Calculated properties

crystal  symmetry  case  theory  remark  result
amorphous InGaZnO₄ with a low mass density of 4.75 g cm⁻³  -  O atom (of those within 4 Å) whose 1s level changes most at an O vacancy holding one H (charge +1)  HSE06 on r²SCAN geometries  such values missed their lab check; a learned potential made the glass; some sites include a lasting rearrangement of the glass  size of the quadrupole coupling C_Q of ¹⁷O (mean over the 3 sites where it's bonded to 2 In and 1 Zn) 5.95 MHz; size of the quadrupole coupling C_Q of ¹⁷O (mean over the 4 sites where it's bonded to 1 In, 1 Ga and 1 Zn) 4.80 MHz; size of the quadrupole coupling C_Q of ¹⁷O (mean over the 3 sites where it's bonded to 1 In and 3 Zn) 2.42 MHz
gaseous trimethylbismuth (BiMe3)  -  Bi atom (bonded to 3 C), isolated molecule  PBEsol ΔSCF on r²SCAN+rVV10 geometries  its lab check passed, but lacked some of these elements; its calibration, in a metal, may not carry over  core-level Bi 4f7/2 binding energy (from the vacuum level, calibrated to one measured line) 163.43 eV
CH₃CH₂O(ads) → CH₃CHO(ads) + H(ads) on the Ru(0001) surface  -  -  rev-vdW-DF2  -  C-H distance in the transition state (breaking bond) 1.56 Å; magnitude of the transition state's imaginary frequency (rigid slab) 796 cm-1; net Bader charge on the adsorbate in the transition state -0.49 e; zero-point correction to the forward barrier -0.18 eV
electron-impact ion-pair formation from gas-phase SbHBr₂ giving SbBr₂⁺ and H⁻  -  -  PBE0-D3(BJ)//ωB97X-D3(BJ)  not checked against measurements  thermochemical threshold energy at 0 K 9.98 eV
wurtzite-type AlN with gadolinium substituted on 16.7% of the cation sites  -  (0001) film at +3% biaxial strain, one quasi-random Al40Gd8N48 cell  DFT (LDA)  the same calculation in r2SCAN+rVV10 missed its lab check  optical permittivity perpendicular to c 5.26; optical permittivity along c 5.39
B20 cobalt monosilicide  P2₁3, #198  substitutional Zr impurity at the Co site  DFT-PBEsol  not checked against measurements  change in formation energy at a hydrostatic volume change of -1.5% 383 meV; change in formation energy at a hydrostatic volume change of +1.5% -371 meV; change in formation energy at -2% biaxial strain in the (001) plane 635 meV; change in formation energy at +2% biaxial strain in the (001) plane -586 meV; change in formation energy at -1% strain under uniaxial stress along [100] 111 meV; change in formation energy at +1% strain under uniaxial stress along [100] -108 meV
the aqueous cleavage of the Si-O bond of Si(OSiH3)F2-OSiH3 (a cluster model of SiO2) by water (helped by H3PO4)  -  3 further explicit waters, etchant at 1 mol/L, associative path  ωB97M-V/SMD//B3LYP-D4  this method missed its lab check  electronic energy of the reactant complex relative to the separated reactants -47.7 kJ/mol; electronic energy of the first transition state relative to the separated reactants (Si-O forms) -24.5 kJ/mol; electronic energy of the first intermediate relative to the separated reactants (adduct) -33.1 kJ/mol; electronic energy of the second transition state relative to the separated reactants (H transfer) -19.0 kJ/mol; electronic energy of the second intermediate relative to the separated reactants (adduct) -30.9 kJ/mol; electronic energy of the third transition state relative to the separated reactants (H transfer) -11.6 kJ/mol
Ge-Ge bond oxidation by HO₂⁻ in water (Ge cluster model Ge(GeH₃)₂(OH)-GeH₃)  -  3 further explicit waters, etchant at 1 mol/L, one-step oxidation  ωB97M-V/SMD//B3LYP-D4  this method missed its lab check; ωB97M-V's barriers for Ge and SiGe are far above those from measured etch rates  Gibbs energy barrier at 25 °C (largest rise from the reactants or any minimum reached first) 80.2 kJ/mol; log10 of the Eyring rate per bond in s⁻¹ (25 °C, 1 mol/L of etchant) -1.3; log10 of the second-order Eyring rate constant per bond in L mol⁻¹ s⁻¹ (25 °C, dilute limit) -1.3
Sn at the Mo(110)/TiN(111) coincidence interface with Ti-terminated TiN  -  one solute atom per 0.98 nm², matched at 14:13 surface cells, rotated by 0.8°, TiN strained by 0.2% and -2.7%  DFT-r2SCAN  this method missed its lab check; an idealized interface, with no sites tried inside the TiN  Rice-Wang change in the work of separation per solute atom (negative if embrittling) (solute on the TiN fracture surface) -0.86 eV; change in the work of separation per area (solute on the TiN fracture surface) -0.14 J/m²
pristine InP(110)  -  surface In atom (bonded to 3 P, and to O of the adsorbate; 0.5 Å below the adsorbate-free surface's top heavy atom) beside intact adsorbed acetylacetone (enol), coverage 0.68 per nm²  PBEsol ΔSCF on r²SCAN+rVV10 geometries  its lab check passed, but had no case like this; its calibration, in a metal, may not carry over  core-level In 3d5/2 binding energy (from the vacuum level of the adsorbate-free surface, calibrated to one measured line) 449.27 eV
amorphous In-Ga-Zn-O (In:Ga:Zn = 2:1:2)  -  O atom (bonded to 3 In and 1 Zn; 2.80 Å from the defect) at interstitial H (charge -1; as a hydroxyl; nearest metals Zn at 2.6 Å, In at 2.7 Å, In at 2.7 Å, In at 2.8 Å and Zn at 3.0 Å)  DFT-r2SCAN  such values missed their lab check; a learned potential made the glass; metals trap two of the electrons, and in HSE06 such forms are almost never as stable as charge +1; includes a lasting rearrangement of the glass  quadrupole coupling C_Q of ¹⁷O 2.74 MHz; field-gradient asymmetry η 0.37
4H-silicon carbide  -  substitutional Rh impurity at the Si site, on the 2b site with 4 C neighbours at a mean 1.89 Å, with the pure elements as reservoirs  rev-vdW-DF2 with HSE06 band edges  not checked against measurements  formation energy with Fermi level in mid gap 4.35 eV; most stable charge with Fermi level in mid gap 1 e
antipolar orthorhombic (Pbca) ZrO2 with Si on 18.8% of the cation sites  -  stress-free, one quasi-random Zr26Si6O64 cell  r²SCAN+rVV10  not checked against measurements  shortest edge of the pseudocubic cell 4.983 Å; middle edge of the pseudocubic cell 5.110 Å; longest edge of the pseudocubic cell 5.219 Å
amorphous SiO2 with 4.1 OH per nm²  -  bis(cyclopentadienyl)dimethylhafnium adsorbed, 1.45 nm² cell, gas at 10 Pa  transition-state theory on optB88-vdW//r²SCAN+rVV10  not checked against measurements; one patch of a glass that a learned potential made; the slab has a lower form  log10 of the equilibrium fractional coverage by the intact molecule, ignoring reactions (250 °C) -1.4
Mo/Si-terminated A15 Mo3Si(100) under a thin melt-quenched Al2O3 layer  -  layer of 52 atoms per nm², mean of 2 samples, 95 Å² surface cell  DFT-r2SCAN  not checked against measurements; a learned potential made the layer  fraction of reflected electrons that keep their in-plane wavevector 0.61; fraction of electrons reflected into another band 0.47
hydroxylated monoclinic HfO₂(1̄11) surface (2.3 terminal OH/nm², 2.3 bridging OH/nm²)  -  Hf atom (in C3H8HfN; bonded to N, and to 3 O of the surface) of the adsorbed product of the step O-H* + (O)2Hf(NEtMe)2* → (O)3Hf(NEtMe)* + HNEtMe (earlier: Hf(NEtMe)4 binds at O-H and loses NEtMe as HNEtMe, then the grafted group loses NEtMe as HNEtMe to another O-H), coverage 0.76 per nm²  r²SCAN on r²SCAN+rVV10 geometries  the product may have lower forms  Bader charge of Hf (ground state) 2.42 e; Bader charge of Hf (with the core hole, counting its charge) 2.51 e; adsorbate's gain of Bader electrons with the core hole (which overstates the charge transfer) 0.58